With r2SCAN+rVV10 shifted to the HSE06 gap, we obtain for Ba₂Cd₂O₂SSe [P3m1] a calculated optical absorption onset relative to Eg of 0.05 eV, a direct optical absorption onset E_onset at 10 μm⁻¹ of 3.33 eV, an α at 589 nm (direct transitions only) of 0.00 per μm and a photovoltaic efficiency limit of a 0.5 μm film from direct optical transitions of 8.9 %.
With r2SCAN shifted to the HSE06 gap, we obtain for Au₃Na₂P₂Rb [R3̄m] a calculated optical absorption onset relative to Eg of 0.27 eV, a direct optical absorption onset E_onset at 10 μm⁻¹ of 1.53 eV, an α at 589 nm (direct transitions only) of 37 per μm and a photovoltaic efficiency limit of a 0.5 μm film from direct optical transitions of 21.7 %.
Calculations on C₆I₄S₄ [P1̄] with r2SCAN+rVV10 shifted to the HSE06 gap yield a calculated optical absorption onset relative to Eg of 0.17 eV, a direct optical absorption onset E_onset at 10 μm⁻¹ of 2.58 eV, an α at 589 nm (direct transitions only) of 0.64 per μm and a photovoltaic efficiency limit of a 0.5 μm film from direct optical transitions of 16.7 %.
With r2SCAN shifted to the HSE06 gap, we obtain for LaN₄Y₃ [P2/c] a calculated optical absorption onset relative to Eg of 0.06 eV, a direct optical absorption onset E_onset at 10 μm⁻¹ of 1.40 eV, an α at 589 nm (direct transitions only) of 16 per μm and a photovoltaic efficiency limit of a 0.5 μm film from direct optical transitions of 31.2 %.
Calculations on Li2MnSnCl8 [P2/m] with r2SCAN+U+rVV10 shifted to the HSE06 gap yield a calculated optical absorption onset relative to Eg of 0.88 eV, a direct optical absorption onset E_onset at 10 μm⁻¹ of 4.08 eV, an α at 589 nm (direct transitions only) of 0.00 per μm and a photovoltaic efficiency limit of a 0.5 μm film from direct optical transitions of 1.7 %.
Calculations on InSTeY [R3m] with r2SCAN+rVV10 shifted to the HSE06 gap yield a calculated optical absorption onset relative to Eg of 1.23 eV, a direct optical absorption onset E_onset at 10 μm⁻¹ of 2.63 eV, an α at 589 nm (direct transitions only) of 0.00 per μm and a photovoltaic efficiency limit of a 0.5 μm film from direct optical transitions of 5.9 %.
Calculations on Li2Fe2O(PO4)2F [P1] with r2SCAN+U shifted to the HSE06 gap yield a calculated optical absorption onset relative to Eg of 0.03 eV, a direct optical absorption onset E_onset at 10 μm⁻¹ of 2.17 eV, an α at 589 nm (direct transitions only) of 7.3 per μm and a photovoltaic efficiency limit of a 0.5 μm film from direct optical transitions of 25.6 %.
With r2SCAN+rVV10 shifted to the HSE06 gap, we obtain for AuKTe₂ [P4/mbm] a calculated optical absorption onset relative to Eg of 0.45 eV, a direct optical absorption onset E_onset at 10 μm⁻¹ of 1.83 eV and a photovoltaic efficiency limit of a 0.5 μm film from direct optical transitions of 20.7 %.
With r2SCAN+rVV10 shifted to the HSE06 gap, we obtain for AuGaSe₂ [Cc] a calculated optical absorption onset relative to Eg of 0.63 eV, a direct optical absorption onset E_onset at 10 μm⁻¹ of 2.88 eV, an α at 589 nm (direct transitions only) of 0.00 per μm and a photovoltaic efficiency limit of a 0.5 μm film from direct optical transitions of 11.4 %.
Calculations on Cu₂S₄SrTi [I222] with r2SCAN shifted to the HSE06 gap yield a calculated optical absorption onset relative to Eg of 0.01 eV, a direct optical absorption onset E_onset at 10 μm⁻¹ of 2.20 eV, an α at 589 nm (direct transitions only) of 7.2 per μm and a photovoltaic efficiency limit of a 0.5 μm film from direct optical transitions of 32.2 %.
Calculations on Ag₂NaTe₂Tl [P3̄m1] with r2SCAN+rVV10 shifted to the HSE06 gap yield a calculated optical absorption onset relative to Eg of 0.04 eV, a direct optical absorption onset E_onset at 10 μm⁻¹ of 2.37 eV, an α at 589 nm (direct transitions only) of 8.4 per μm and a photovoltaic efficiency limit of a 0.5 μm film from direct optical transitions of 30.5 %.
With r2SCAN+rVV10 shifted to the HSE06 gap, we obtain for BiGdSe₃ [R3m] a calculated optical absorption onset relative to Eg of 0.11 eV, a direct optical absorption onset E_onset at 10 μm⁻¹ of 2.28 eV, an α at 589 nm (direct transitions only) of 5.6 per μm and a photovoltaic efficiency limit of a 0.5 μm film from direct optical transitions of 26.9 %.
With r2SCAN shifted to the HSE06 gap with spin–orbit coupling, we obtain for Bi₃Br₇Te [P3m1] a calculated optical absorption onset relative to Eg of 0.26 eV, a direct optical absorption onset E_onset at 10 μm⁻¹ of 2.23 eV, an α at 589 nm (direct transitions only) of 0.00 per μm and a photovoltaic efficiency limit of a 0.5 μm film from direct optical transitions of 16.8 %.
With r2SCAN shifted to the HSE06 gap, we obtain for Cu₂O₄Zn [I4₁/a] a calculated optical absorption onset relative to Eg of 0.34 eV, a direct optical absorption onset E_onset at 10 μm⁻¹ of 2.09 eV, an α at 589 nm (direct transitions only) of 11 per μm and a photovoltaic efficiency limit of a 0.5 μm film from direct optical transitions of 17.4 %.
With r2SCAN+rVV10 shifted to the HSE06 gap, we obtain for AcS₂ [P2₁/c] a calculated optical absorption onset relative to Eg of 1.32 eV, a direct optical absorption onset E_onset at 10 μm⁻¹ of 3.09 eV, an α at 589 nm (direct transitions only) of 0.00 per μm and a photovoltaic efficiency limit of a 0.5 μm film from direct optical transitions of 2.4 %.
Calculations on RbZrS2F [P21/m] with r2SCAN+rVV10 shifted to the HSE06 gap yield a calculated optical absorption onset relative to Eg of 0.25 eV, a direct optical absorption onset E_onset at 10 μm⁻¹ of 2.96 eV, an α at 589 nm (direct transitions only) of 0.00 per μm and a photovoltaic efficiency limit of a 0.5 μm film from direct optical transitions of 6.2 %.
Calculations on Br₆CrIr [C2] with r2SCAN+U+rVV10 shifted to the HSE06 gap yield a calculated optical absorption onset relative to Eg of 0.13 eV, a direct optical absorption onset E_onset at 10 μm⁻¹ of 2.77 eV, an α at 589 nm (direct transitions only) of 0.00 per μm and a photovoltaic efficiency limit of a 0.5 μm film from direct optical transitions of 12.3 %.
Calculations on ordered Cs₁.₅K₀.₅ReO₄ [C2/m] with r2SCAN shifted to the HSE06 gap yield a calculated optical absorption onset relative to Eg of 0.02 eV, a direct optical absorption onset E_onset at 10 μm⁻¹ of 4.62 eV, an α at 589 nm (direct transitions only) of 0.00 per μm and a photovoltaic efficiency limit of a 0.5 μm film from direct optical transitions of 9.6 %.
With r2SCAN shifted to the HSE06 gap, we obtain for Li₃Np₂Se₆Y [C2/m] a calculated optical absorption onset relative to Eg of 0.60 eV, a direct optical absorption onset E_onset at 10 μm⁻¹ of 2.13 eV, an α at 589 nm (direct transitions only) of 9.4 per μm and a photovoltaic efficiency limit of a 0.5 μm film from direct optical transitions of 15.8 %.
With r2SCAN+rVV10 shifted to the HSE06 gap, we obtain for AgPmSrTe₃ [P2₁/m] (remark: 4f levels left out) a calculated optical absorption onset relative to Eg of 0.59 eV, a direct optical absorption onset E_onset at 10 μm⁻¹ of 2.70 eV, an α at 589 nm (direct transitions only) of 1.8 per μm and a photovoltaic efficiency limit of a 0.5 μm film from direct optical transitions of 17.1 %.
With r2SCAN+rVV10 shifted to the HSE06 gap, we obtain for AgS₃Sn₂Te [R3̄m] a calculated optical absorption onset relative to Eg of 0.84 eV, a direct optical absorption onset E_onset at 10 μm⁻¹ of 1.98 eV, an α at 589 nm (direct transitions only) of 13 per μm and a photovoltaic efficiency limit of a 0.5 μm film from direct optical transitions of 7.5 %.
Calculations on S₇Y₂Zr₂ [Imm2] with r2SCAN shifted to the HSE06 gap yield a calculated optical absorption onset relative to Eg of 0.48 eV, a direct optical absorption onset E_onset at 10 μm⁻¹ of 2.65 eV, an α at 589 nm (direct transitions only) of 4.9 per μm and a photovoltaic efficiency limit of a 0.5 μm film from direct optical transitions of 13.8 %.
Calculations on B₄Mg₃O₁₆V₅ [P1] with r2SCAN+U shifted to the HSE06 gap yield a calculated optical absorption onset relative to Eg of 0.01 eV, a direct optical absorption onset E_onset at 10 μm⁻¹ of 1.38 eV, an α at 589 nm (direct transitions only) of 0.45 per μm and a photovoltaic efficiency limit of a 0.5 μm film from direct optical transitions of 22.7 %.
Calculations on K2NpO4(O2) [C2/m] with r2SCAN shifted to the HSE06 gap yield a calculated optical absorption onset relative to Eg of 0.32 eV, a direct optical absorption onset E_onset at 10 μm⁻¹ of 4.45 eV, an α at 589 nm (direct transitions only) of 0.00 per μm and a photovoltaic efficiency limit of a 0.5 μm film from direct optical transitions of 5.4 %.
With r2SCAN shifted to the HSE06 gap, we obtain for Ca2CeThN4 [P2/m] a calculated optical absorption onset relative to Eg of 0.01 eV, a direct optical absorption onset E_onset at 10 μm⁻¹ of 2.49 eV, an α at 589 nm (direct transitions only) of 0.00 per μm and a photovoltaic efficiency limit of a 0.5 μm film from direct optical transitions of 18.1 %.
With r2SCAN+rVV10 shifted to the HSE06 gap, we obtain for HK₂SbZn [P2₁/m] a calculated optical absorption onset relative to Eg of 0.05 eV, a direct optical absorption onset E_onset at 10 μm⁻¹ of 2.47 eV, an α at 589 nm (direct transitions only) of 0.00 per μm and a photovoltaic efficiency limit of a 0.5 μm film from direct optical transitions of 13.8 %.
With r2SCAN shifted to the HSE06 gap with spin–orbit coupling, we obtain for CsRbSr2Bi2 [P4mm] a calculated optical absorption onset relative to Eg of 0.41 eV, a direct optical absorption onset E_onset at 10 μm⁻¹ of 1.95 eV, an α at 589 nm (direct transitions only) of 14 per μm and a photovoltaic efficiency limit of a 0.5 μm film from direct optical transitions of 20.8 %.
Calculations on C14H12FeN2O6 [C2/c] with r2SCAN+rVV10 shifted to the HSE06 gap yield a calculated optical absorption onset relative to Eg of 0.00 eV, a direct optical absorption onset E_onset at 10 μm⁻¹ of 2.56 eV, an α at 589 nm (direct transitions only) of 0.00 per μm and a photovoltaic efficiency limit of a 0.5 μm film from direct optical transitions of 9.7 %.
With r2SCAN shifted to the HSE06 gap, we obtain for CsReO2Cl4 [P21/c] a calculated optical absorption onset relative to Eg of 0.01 eV, a direct optical absorption onset E_onset at 10 μm⁻¹ of 2.77 eV, an α at 589 nm (direct transitions only) of 0.00 per μm and a photovoltaic efficiency limit of a 0.5 μm film from direct optical transitions of 9.4 %.
With r2SCAN shifted to the HSE06 gap with spin–orbit coupling, we obtain for BiK₂ScSe₄ [P2/m] a calculated optical absorption onset relative to Eg of 0.14 eV, a direct optical absorption onset E_onset at 10 μm⁻¹ of 2.50 eV, an α at 589 nm (direct transitions only) of 1.0 per μm and a photovoltaic efficiency limit of a 0.5 μm film from direct optical transitions of 19.0 %.
Calculations on IrNbO₆Sr₂ [P2₁/m] with r2SCAN shifted to the HSE06 gap yield a calculated optical absorption onset relative to Eg of 0.72 eV, a direct optical absorption onset E_onset at 10 μm⁻¹ of 3.10 eV, an α at 589 nm (direct transitions only) of 0.21 per μm and a photovoltaic efficiency limit of a 0.5 μm film from direct optical transitions of 9.2 %.
With r2SCAN shifted to the HSE06 gap, we obtain for MnRb₂S₆Sc₂ [C2/m] a calculated optical absorption onset relative to Eg of 0.17 eV, a direct optical absorption onset E_onset at 10 μm⁻¹ of 1.88 eV, an α at 589 nm (direct transitions only) of 9.3 per μm and a photovoltaic efficiency limit of a 0.5 μm film from direct optical transitions of 28.3 %.